Calculated properties

Formula & Symmetry & Case & Method & Remark & Result \\
\hline
Bi3 Sb1 Te6 & #166 & Pd$_{\mathrm{i}}$ center, an ordered alloy, with the pure elements as reservoirs & rev-vdW-DF2 with HSE06 band edges & a lower state may be missing; not checked against measurements & formation energy ΔE$_{f}$ with the Fermi level at the center of the bandgap 0.16 eV; stable charge state q at midgap E$_{F}$ 0.00 e \\
CuAu-ordered GaAlAs2 & P-4m2 & Rh on Al's site, an ordered alloy, with the pure elements as reservoirs & r2SCAN with HSE06 band edges & not checked against measurements & formation energy ΔE$_{f}$ with the Fermi level at the center of the bandgap 2.37 eV; stable charge state q at midgap E$_{F}$ 0.00 e \\
rhombohedral barium metatitanate & - & Co$_{\mathrm{i}}$ center, with the pure elements as reservoirs & r2SCAN with HSE06 band edges & a lower state may be missing; not checked against measurements & formation energy ΔE$_{f}$ with the Fermi level at the center of the bandgap 2.00 eV; stable charge state q at midgap E$_{F}$ 2 e \\
luzonite Ga$_{0.75}$Al$_{0.25}$As & #215 & F$_{\mathrm{As}}$ center, an ordered alloy, with the pure elements as reservoirs & rev-vdW-DF2 with HSE06 band edges & not checked against measurements & formation energy ΔE$_{f}$ with the Fermi level at the center of the bandgap -1.63 eV; stable charge state q at midgap E$_{F}$ 0.00 e \\
ferroelectric LiTaO3 & R3c & Cu on Ta's site, with the pure elements as reservoirs & rev-vdW-DF2 with HSE06 band edges & not checked against measurements & formation energy ΔE$_{f}$ with the Fermi level at the center of the bandgap 9.88 eV; stable charge state q at midgap E$_{F}$ -2 e \\
Aurivillius-phase strontium bismuth tantalum oxide & #36 & Be$_{\mathrm{Bi}}$ center, with the pure elements as reservoirs & rev-vdW-DF2 with HSE06 band edges & not checked against measurements & formation energy ΔE$_{f}$ with the Fermi level at the center of the bandgap -0.79 eV; stable charge state q at midgap E$_{F}$ -1 e \\
c-boron monoarsenide & - & Ca$_{\mathrm{B}}$ center, with the pure elements as reservoirs & rev-vdW-DF2 with HSE06 band edges & not converged with the cell's size; not checked against measurements & formation energy ΔE$_{f}$ with the Fermi level at the center of the bandgap 4.18 eV; stable charge state q at midgap E$_{F}$ -1 e \\
YAG (yttrium aluminium garnet) & - & Cr$_{\mathrm{i}}$ center, with the pure elements as reservoirs & r2SCAN with HSE06 band edges & a lower state may be missing; an unsure finite-size correction; not checked against measurements & formation energy ΔE$_{f}$ with the Fermi level at the center of the bandgap 3.09 eV; stable charge state q at midgap E$_{F}$ 3 e \\
cubic gallium monophosphide & - & K$_{\mathrm{Ga}}$ center, with the pure elements as reservoirs & rev-vdW-DF2 with HSE06 band edges & not converged with the cell's size; not checked against measurements & formation energy ΔE$_{f}$ with the Fermi level at the center of the bandgap 3.42 eV; stable charge state q at midgap E$_{F}$ -1 e \\
trigonal Te & P3121 & Bi on Te's site, with the pure elements as reservoirs & r2SCAN+rVV10 with HSE06 band edges & an unsure finite-size correction; not checked against measurements & formation energy ΔE$_{f}$ with the Fermi level at the center of the bandgap -0.01 eV; stable charge state q at midgap E$_{F}$ -1 e \\
ordered Mg$_{0.25}$Zn$_{0.75}$Se & #215 & Ru$_{\mathrm{Zn}}$ center, an ordered alloy, with the pure elements as reservoirs & DFT-HSE06 & a hybrid suits this metal reservoir poorly; not checked against measurements & formation energy ΔE$_{f}$ with the Fermi level at the center of the bandgap 2.77 eV; stable charge state q at midgap E$_{F}$ 0.00 e; E$_{form}$ at the VBM (q = +2) 1.53 eV; E$_{form}$ at the VBM (q = +1) 1.94 eV; E$_{form}$ at the VBM (q = 0) 2.77 eV; E$_{form}$ at the VBM (q = -1) 4.83 eV \\
Al8SbAs7 & F-43m & W on Al's site, an ordered alloy, on the 16e site with 3 As + 1 Sb neighbours at a mean 2.49 Å, in the growth that favours it most, with chemical potentials relative to the elements of 0 eV for W and -0.54 eV for Al & r2SCAN with HSE06 band edges & not checked against measurements & formation energy ΔE$_{f}$ with the Fermi level at the center of the bandgap 3.15 eV \\
ordered Mg$_{0.75}$Cd$_{0.25}$Te & #215 & Pd$_{\mathrm{i}}$ center, an ordered alloy, with the pure elements as reservoirs & r2SCAN+rVV10 with HSE06 band edges & a lower state may be missing; not checked against measurements & formation energy ΔE$_{f}$ with the Fermi level at the center of the bandgap 0.72 eV; stable charge state q at midgap E$_{F}$ 0.00 e \\
BiSbTe3 & P2/m & Ca on Sb's site, an ordered alloy, with the pure elements as reservoirs & DFT-HSE06 & an unsure finite-size correction; not checked against measurements & formation energy ΔE$_{f}$ with the Fermi level at the center of the bandgap -3.19 eV; stable charge state q at midgap E$_{F}$ -1 e; E$_{form}$ at the VBM (q = -1) -2.87 eV \\
sphalerite (zinc monosulfide) & - & Ru$_{\mathrm{Zn}}$ center, with the pure elements as reservoirs & r2SCAN with HSE06 band edges & not checked against measurements & formation energy ΔE$_{f}$ with the Fermi level at the center of the bandgap 3.40 eV; stable charge state q at midgap E$_{F}$ 0.00 e \\
galena (lead monosulfide) & - & B$_{\mathrm{Pb}}$ center, with the pure elements as reservoirs & r2SCAN+rVV10 with HSE06 band edges & not checked against measurements & formation energy ΔE$_{f}$ with the Fermi level at the center of the bandgap 1.49 eV; stable charge state q at midgap E$_{F}$ 1 e \\
alpha-quartz GeO2 & P3121 & interstitial Pt, with the pure elements as reservoirs & DFT-HSE06 & a lower state may be missing; a hybrid suits this metal reservoir poorly; not checked against measurements & formation energy ΔE$_{f}$ with the Fermi level at the center of the bandgap 3.15 eV; stable charge state q at midgap E$_{F}$ 2 e; E$_{form}$ at the VBM (q = +3) -3.23 eV; E$_{form}$ at the VBM (q = +2) -2.43 eV; E$_{form}$ at the VBM (q = +1) 0.44 eV; E$_{form}$ at the VBM (q = 0) 3.72 eV \\
ordered Ga$_{0.5}$Al$_{0.5}$Sb & #115 & Cl$_{\mathrm{Sb}}$ center, an ordered alloy, with the pure elements as reservoirs & rev-vdW-DF2 with HSE06 band edges & not checked against measurements & formation energy ΔE$_{f}$ with the Fermi level at the center of the bandgap 0.06 eV; stable charge state q at midgap E$_{F}$ 0.00 e \\
HfSiO4 & I41/amd & K on Hf's site, with the pure elements as reservoirs & DFT-HSE06 & a hybrid suits this metal reservoir poorly; not checked against measurements & formation energy ΔE$_{f}$ with the Fermi level at the center of the bandgap 9.36 eV; stable charge state q at midgap E$_{F}$ -3 e; E$_{form}$ at the VBM (q = -1) 17.32 eV; E$_{form}$ at the VBM (q = -2) 18.64 eV; E$_{form}$ at the VBM (q = -3) 20.22 eV \\
ordered Ga$_{0.75}$Al$_{0.25}$P & #215 & Cl$_{\mathrm{i}}$ center, an ordered alloy, with the pure elements as reservoirs & DFT-HSE06 & a lower state may be missing; not checked against measurements & formation energy ΔE$_{f}$ with the Fermi level at the center of the bandgap 2.62 eV; stable charge state q at midgap E$_{F}$ 1 e; E$_{form}$ at the VBM (q = +1) 1.48 eV; E$_{form}$ at the VBM (q = -1) 4.34 eV \\
zincblende aluminum monophosphide & - & Cd$_{\mathrm{Al}}$ center, with the pure elements as reservoirs & DFT-HSE06 & not checked against measurements & formation energy ΔE$_{f}$ with the Fermi level at the center of the bandgap 1.89 eV; stable charge state q at midgap E$_{F}$ -1 e; E$_{form}$ at the VBM (q = 0) 2.45 eV; E$_{form}$ at the VBM (q = -1) 3.04 eV \\
C-type dysprosium sesquioxide & - & Bi$_{\mathrm{Dy}}$ center, on the 8a site with 6 O neighbours at a mean 2.28 Å, with the pure elements as reservoirs & DFT-HSE06 & the guest's 4f shell is frozen; not checked against measurements & formation energy ΔE$_{f}$ with the Fermi level at the center of the bandgap 6.64 eV; stable charge state q at midgap E$_{F}$ 0.00 e; E$_{form}$ at the VBM (q = +2) 2.91 eV; E$_{form}$ at the VBM (q = 0) 6.64 eV; E$_{form}$ at the VBM (q = -2) 16.19 eV \\
dizinc stannate (Zn$_{2}$SnO$_{4}$) & #91 & C$_{\mathrm{i}}$ center, with the pure elements as reservoirs & rev-vdW-DF2 with HSE06 band edges & a lower state may be missing; an unsure finite-size correction; not checked against measurements & formation energy ΔE$_{f}$ with the Fermi level at the center of the bandgap 1.44 eV; stable charge state q at midgap E$_{F}$ 4 e \\
Ga7AlAs8 & F-43m & Ti on Al's site, an ordered alloy, with the pure elements as reservoirs & rev-vdW-DF2 with HSE06 band edges & not checked against measurements & formation energy ΔE$_{f}$ with the Fermi level at the center of the bandgap 1.06 eV; stable charge state q at midgap E$_{F}$ 1 e \\
AlSb & F-43m & I on Sb's site, with the pure elements as reservoirs & r2SCAN+rVV10 with HSE06 band edges & not checked against measurements & formation energy ΔE$_{f}$ with the Fermi level at the center of the bandgap 1.68 eV; stable charge state q at midgap E$_{F}$ 2 e \\
ordered In$_{0.5}$Al$_{0.5}$P & #115 & Cd$_{\mathrm{Al}}$ center, with the pure elements as reservoirs & DFT-HSE06 & not checked against measurements & formation energy ΔE$_{f}$ with the Fermi level at the center of the bandgap 1.32 eV; stable charge state q at midgap E$_{F}$ -1 e; E$_{form}$ at the VBM (q = 0) 2.25 eV; E$_{form}$ at the VBM (q = -1) 2.45 eV \\
wurtzite ZnO & P63mc & Si on O's site, with the pure elements as reservoirs & r2SCAN with HSE06 band edges & an unsure finite-size correction; not checked against measurements & formation energy ΔE$_{f}$ with the Fermi level at the center of the bandgap 2.87 eV; stable charge state q at midgap E$_{F}$ 4 e \\
ordered In$_{0.25}$Al$_{0.75}$P & #215 & Hf$_{\mathrm{In}}$ center, an ordered alloy, with the pure elements as reservoirs & r2SCAN with HSE06 band edges & not checked against measurements & formation energy ΔE$_{f}$ with the Fermi level at the center of the bandgap -0.17 eV; stable charge state q at midgap E$_{F}$ 1 e \\
tungstia (WO$_{3}$) & #14 & Au$_{\mathrm{W}}$ center, with the pure elements as reservoirs & rev-vdW-DF2 with HSE06 band edges & not checked against measurements & formation energy ΔE$_{f}$ with the Fermi level at the center of the bandgap 11.66 eV; stable charge state q at midgap E$_{F}$ -1 e \\
rhombohedral dibismuth triselenide & - & Br$_{\mathrm{Se}}$ center, on the 6c site with 3 Bi neighbours at a mean 2.85 Å, with the pure elements as reservoirs & rev-vdW-DF2 with HSE06 band edges & not checked against measurements & formation energy ΔE$_{f}$ with the Fermi level at the center of the bandgap -0.47 eV; stable charge state q at midgap E$_{F}$ 1 e \\
rock-salt PbSe & Fm-3m & N on Se's site, with the pure elements as reservoirs & r2SCAN+rVV10 with HSE06 band edges & not checked against measurements & formation energy ΔE$_{f}$ with the Fermi level at the center of the bandgap 3.44 eV; stable charge state q at midgap E$_{F}$ -1 e \\
orthorhombic Sb2Se3 & Pnma & interstitial Na, with the pure elements as reservoirs & rev-vdW-DF2 with HSE06 band edges & a lower state may be missing; not checked against measurements & formation energy ΔE$_{f}$ with the Fermi level at the center of the bandgap -0.99 eV; stable charge state q at midgap E$_{F}$ 1 e \\